Simulation summary

Formula & Symmetry & System & Functional & Remark & Result \\
\hline
PtAu3 & P-6m2 & (11-20) surface, 8.4 Å film & SCAN+rVV10 & doubtful: it includes the strain energy of another functional's geometry & specific surface energy 1.49 J m-2 \\
yttrium scandium indium nitride YSc2InN & P4/mmm & neutral hydrogen at an interstitial site, 30-atom cell, chemical potentials of the pure elements & optB88-vdW & doubtful: it includes the strain energy of another functional's geometry & E_form 0.01 eV \\
Cs2AgBiBr6 & Fm-3m & Sb substituting for Bi, 1 in 4 & r²SCAN & - & lattice constant a 11.31 angstrom; mean distance between the dopant and its 6 nearest neighbours 2.807 angstrom; relative change in volume per atom -0.669 % \\
intermetallic Fe3Co3Ni2 & R-3m & - & EAM (force field) & - & bulk modulus B 154 GPa \\
yttrium manganese carbide YMnC2 & P6_3/mmc & phosphorus substituting for carbon, on 1 of 16 sublattice sites & SCAN+rVV10 & - & density of states within about 0.4 eV of the Fermi energy 0.351 states/eV per atom; spin polarization near EF 15.22 %; maximum site-projected spin moment 3.018 μ_B \\
intermetallic Rb3Bi & - & (110) film, approximately 10 Å thick & r²SCAN & - & E_vac − E_CBM 2.46 eV \\
intermetallic V4W3 & I4/mmm & - & v2-sregTM & - & density of states within about 0.2 eV of the Fermi energy 1.020 states/eV per atom \\
uranium tungsten carbide UWC2 & Pnma & (001) surface plane, 16.5-Å-thick slab & r²SCAN & - & specific surface energy 3.15 J m-2 \\
lanthanum silver silicide La2AgSi3 & P-6m2 & - & HSE & - & calculated Eg 0.00 eV \\
intermetallic FeRh6Pt & P4/mmm & osmium substituting for iron, on 1 of 4 sublattice sites & r²SCAN & doubtful & substitutional energy 0.32 eV \\
intermetallic TiTaMo2 & P4mm & - & GGA-PBEsol & - & bulk modulus B 206 GPa \\
magnesium cadmium zinc selenide Mg2CdZnSe4 & P3m1 & (11-20) surface plane, 10.4-Å-thick slab & GGA-PBEsol & - & E_vac − E_CBM 3.88 eV \\
aluminium monoxycarbide & I-42d & (110) surface plane, 9.4-Å-thick slab & HSEsol & - & calculated Eg^dir 2.434 eV \\
Ti4WC4N & R-3m & - & r²SCAN & - & density of states within about 0.4 eV of the Fermi energy 0.307 states/eV per atom \\
CaAg2GeSi & I4mm & (100) surface plane, 8.5-Å-thick slab & SevenNet-l3i5 (machine-learned potential) & - & specific surface energy 0.77 J m-2 \\
dicalcium plumbide & Pnma & (100) surface plane, 11.0-Å-thick slab & HSE & - & E_vac − E_CBM 2.28 eV \\
TiNiAl2 & P3m1 & (11-20) surface, 9.8 Å film & HSE & - & density of states within about 0.2 eV of the Fermi energy 0.487 states/eV per atom \\
intermetallic Ir29PtAl6 & Cmmm & - & HSE & - & density of states within about 0.4 eV of the Fermi energy 0.630 states/eV per atom \\
gallium aluminum phosphide Ga6AlP7 & I-4m2 & indium substituting for gallium (site 1 of 3), x_In = 8.33% & r²SCAN & - & lattice constant a 3.879 angstrom; lattice parameter c 38.38 angstrom; mean distance between the dopant and its 4 nearest neighbours 2.505 angstrom; relative change in volume per atom 1.744 % \\
Na2CdSTe & P3m1 & nitrogen substituting for sulfur, x_N = 25% & M08-SO & - & calculated width of the largest electronic gap close to EF 3.481 eV; calculated energy separation between the highest filled and lowest empty states 3.481 eV; total spin magnetic moment of the cell 1 μ_B; maximum site-projected spin moment 0.605 μ_B \\
LiBaSr3B3N6 & R-3m & - & HSE & - & average volume per atom 15.3 Å³/atom \\
Sc2Pd5Au5 & C2/m & Cd substituting for Au (next to 4 Au, 6 Pd and 2 Sc), 1 in 15 & rev-vdW-DF2 & - & density of states within about 0.4 eV of the Fermi energy 0.332 states/eV per atom \\
Ta4ZnGaC2 & P-6m2 & (11-20) surface, 7.7 Å film & optB88-vdW & doubtful: it includes the strain energy of another functional's geometry & specific surface energy 2.82 J m-2 \\
Ta4CuTe4Se4 & F-43m & neutral vacant selenium site, 52-atom cell, chemical potentials of the pure elements & r2SCAN+D3(BJ) & - & E_form 3.82 eV \\
intermetallic AuCu2Sn3 & R-3 & - & HSEsol & - & calculated Eg 0.00 eV \\
wurtz-stannite Cu2HgSiS4 & - & zinc substituting for mercury, on 1 of 4 sublattice sites & RS-DDH & - & calculated width of the largest electronic gap close to EF 1.546 eV; calculated energy separation between the highest filled and lowest empty states 1.546 eV \\
strontium ruthenium iridium oxide SrRuIrO6 & P312 & - & BEEF-vdW & - & density of states within about 0.4 eV of the Fermi energy 0.496 states/eV per atom; spin polarization near EF 24.12 %; maximum site-projected spin moment 1.150 μ_B \\
Sn5GeSi6C4 & Fmm2 & - & GGA-PBEsol & - & density of states within about 0.4 eV of the Fermi energy 0.265 states/eV per atom; alloy formation enthalpy from the Pmm2 parent compounds Ge3Si3C2 and Sn3Si3C2 23.68 meV per atom \\
Sc4SiTe3 & P2/c & sulfur substituting for tellurium (site 1 of 3), on 1 of 12 sublattice sites & DFT-LDA & doubtful: it includes the strain energy of another functional's geometry & substitutional energy -1.51 eV \\
Hf4Ti3CN6 & R3m & Mo substituting for Hf (site 4 of 4), 25% Mo & HSE & - & density of states within about 0.4 eV of the Fermi energy 0.305 states/eV per atom \\
aluminium diboride & - & (11-20) film, t ≈ 8 Å, outermost Al atoms replaced with Zr & HSE & - & work function φ 3.82 eV \\
yttrium ruthenium germanide YRu2Ge2 & I4/mmm & - & HSE & doubtful: it includes the strain energy of another functional's geometry & ΔEf -0.82 eV/atom \\